{"compound": "LaLuSc₂Se₆", "space_group": "P3m1, trigonal", "system": "under uniaxial strain of -4.5% in the [1-100] direction, other dimensions fixed", "method": "GGA-PBEsol", "hole effective mass mh* harmonically averaged over directions [m0]": 0.254, "E_strained − E_unstrained [meV atom⁻¹]": 13.00, "uniaxial normal stress (compression negative) [GPa]": -3.793}
{"compound": "Sc3InN4", "space_group": "C2/c", "method": "GGA-PBEsol", "hole effective mass mh* harmonically averaged over directions [m0]": 0.567}
{"compound": "W4S2Se5Te", "space_group": "P3m1", "method": "DFT-LDA", "hole effective mass mh* harmonically averaged over directions [m0]": 1.141}
{"compound": "Cs₂CoSeSF", "space_group": "Cm, monoclinic", "system": "under uniaxial strain of +1% in the [11-20] direction", "method": "HSE", "remark": "doubtful", "hole effective mass mh* harmonically averaged over directions [m0]": 1.276}
{"compound": "BaSrLaBiO₆", "space_group": "Cm, monoclinic", "method": "DFT-LDA", "remark": "doubtful", "hole effective mass mh* harmonically averaged over directions [m0]": 1.316}
{"compound": "C₅H₁₂N₂S", "space_group": "P2₁/c, monoclinic", "system": "external pressure of 1 GPa", "method": "DFT-LDA", "hole effective mass mh* harmonically averaged over directions [m0]": 3.073}
{"compound": "Ba2ZnO3", "space_group": "Immm", "system": "-1% uniaxial strain along [100]", "method": "MGGAC", "remark": "doubtful", "hole effective mass mh* harmonically averaged over directions [m0]": 1.728}
{"compound": "RbNaBa₂P₂", "space_group": "P-4m2, tetragonal", "method": "MS-B86bl", "hole effective mass mh* harmonically averaged over directions [m0]": 1.339}
{"compound": "B₂NP", "space_group": "Pmma, orthorhombic", "method": "r²SCAN+D3(BJ)", "hole effective mass mh* harmonically averaged over directions [m0]": 0.691}
{"compound": "Al₂Se₅", "space_group": "C2/m, monoclinic", "method": "TASK", "hole effective mass mh* harmonically averaged over directions [m0]": 0.871}
{"compound": "ordered Sn₀.₅Ge₀.₅O₂", "space_group": "Cmmm, orthorhombic", "system": "(100) plane strained biaxially by +2.4%", "method": "r²SCAN", "hole effective mass mh* harmonically averaged over directions [m0]": 1.477, "E_strained − E_unstrained [meV atom⁻¹]": 18.55, "direction-averaged in-plane stress σip (positive for tension) [GPa]": 11.53}
{"compound": "CuPS₃", "space_group": "P4₂/mnm, tetragonal", "method": "PBEsol+D3", "hole effective mass mh* harmonically averaged over directions [m0]": 1.213}
{"compound": "ordered W₀.₇₅Mo₀.₂₅S₂", "space_group": "Imm2, orthorhombic", "system": "(010) plane strained biaxially by -2%", "method": "r²SCAN+D3(BJ)", "hole effective mass mh* harmonically averaged over directions [m0]": 0.758, "E_strained − E_unstrained [meV atom⁻¹]": 14.64, "direction-averaged in-plane stress σip (positive for tension) [GPa]": -6.617}
{"compound": "K₄AuCuAsP", "space_group": "Cm, monoclinic", "system": "external pressure of 2 GPa", "method": "GGA-PBEsol", "remark": "doubtful", "hole effective mass mh* harmonically averaged over directions [m0]": 2.092}
{"compound": "YBrClI", "space_group": "P-1, triclinic", "system": "under uniaxial strain of +1% in the [010] direction, other dimensions fixed", "method": "DFT-LDA", "hole effective mass mh* harmonically averaged over directions [m0]": 3.487}
{"compound": "Mg₂CdZn₄O₇", "space_group": "R3m, rhombohedral", "system": "under uniaxial strain of -4.5% in the [0001] direction", "method": "GGA-PBEsol", "hole effective mass mh* harmonically averaged over directions [m0]": 0.540, "E_strained − E_unstrained [meV atom⁻¹]": 13.48, "uniaxial normal stress (compression negative) [GPa]": -7.235}
{"compound": "C₈H₆I₄", "space_group": "P-1, triclinic", "method": "r²SCAN+D4", "hole effective mass mh* harmonically averaged over directions [m0]": 1.233}
{"compound": "ordered Mo₀.₇₅W₀.₂₅Te₂", "space_group": "Imm2, orthorhombic", "system": "under uniaxial strain of -2.4% in the [100] direction", "method": "rev-vdW-DF2", "remark": "doubtful", "hole effective mass mh* harmonically averaged over directions [m0]": 0.663}
{"compound": "InAl3P2SbAs", "space_group": "Cm", "system": "-1% biaxial strain in the (100) plane", "method": "optPBE-vdW", "hole effective mass mh* harmonically averaged over directions [m0]": 0.242}
{"compound": "ordered Si₀.₅Sn₀.₅", "space_group": "F-43m, cubic", "method": "PBEsol+SOC", "hole effective mass mh* harmonically averaged over directions [m0]": 0.067}
{"compound": "BaIn2B2O7", "space_group": "Cmcm", "system": "on the lattice of BaGa2B2O7", "method": "r²SCAN", "remark": "doubtful", "hole effective mass mh* harmonically averaged over directions [m0]": 2.869}
{"compound": "BaPbTeO₆", "space_group": "P312, trigonal", "method": "r²SCAN", "remark": "doubtful", "hole effective mass mh* harmonically averaged over directions [m0]": 5.503}
{"compound": "Mg₃Se₂S", "space_group": "Pm, monoclinic", "method": "r²SCAN", "remark": "doubtful", "hole effective mass mh* harmonically averaged over directions [m0]": 0.693}
{"compound": "CaS₂C₂O₆H₆", "space_group": "R-3, rhombohedral", "method": "PBEsol+D3(BJ)", "remark": "doubtful", "hole effective mass mh* harmonically averaged over directions [m0]": 6.551}
{"compound": "BaMg₂AsBi", "space_group": "Cm, monoclinic", "system": "ordered Cm structure with 61% unlike-atom pairs", "method": "r²SCAN", "hole effective mass mh* harmonically averaged over directions [m0]": 0.243, "energy per atom referenced to the Cm-ordered phase with 50% unlike pairs [meV atom⁻¹]": -9.113}
{"compound": "Pb2Sn2HgS5", "space_group": "Cm", "system": "+1.5% biaxial strain in the (001) plane", "method": "HSE", "remark": "doubtful", "hole effective mass mh* harmonically averaged over directions [m0]": 0.397}
{"compound": "Mg₅HgSSe₅", "space_group": "R3, rhombohedral", "method": "GGA-PBEsol", "hole effective mass mh* harmonically averaged over directions [m0]": 0.469}
{"compound": "CoRh₃Bi₄S₄", "space_group": "R3, rhombohedral", "method": "GGA-PBEsol", "remark": "doubtful: the gap is so narrow that the bands may be inverted", "hole effective mass mh* harmonically averaged over directions [m0]": 0.367}
{"compound": "Ta₂MoO₈", "space_group": "Cmm2, orthorhombic", "system": "external pressure of 10 GPa", "method": "r²SCAN", "hole effective mass mh* harmonically averaged over directions [m0]": 2.295}
{"compound": "K₂AuCuSe₂", "space_group": "C2/m, monoclinic", "method": "SG4", "hole effective mass mh* harmonically averaged over directions [m0]": 0.362, "shear modulus (VRH average) [GPa]": 6.73, "Hill-averaged Young's modulus [GPa]": 17.72, "Poisson's ratio νH in the Hill approximation": 0.317, "polycrystalline longitudinal elastic wave velocity vl [km/s]": 2.389}
{"compound": "TaNbN2", "space_group": "Imm2", "system": "-1% biaxial strain in the (001) plane", "method": "GGA-PBEsol", "remark": "doubtful", "hole effective mass mh* harmonically averaged over directions [m0]": 0.785}
{"compound": "ZnAl4As4Te", "space_group": "R3m", "method": "vdW-DF", "hole effective mass mh* harmonically averaged over directions [m0]": 0.324}